Calculated properties

At the r2SCAN+rVV10 level, the (102) surface plane of ordered CdTe0.25Se0.25S0.5 (space group #121) shows a specific surface energy of 0.46 J m⁻².